DFT (PBEsol) run on MgBeSn2P2As2 (space group #1), under biaxial strain of +2% in the (001) plane finished: strain energy = 5.009 meV per atom, average in-plane stress (tensile positive) = 1.685 GPa
PET-MAD-S 1.6 (machine-learned potential) run on K4GaBr5 (space group #79), under biaxial strain of +3% in the (001) plane finished: strain energy = 6.729 meV per atom, average in-plane stress (tensile positive) = 0.926 GPa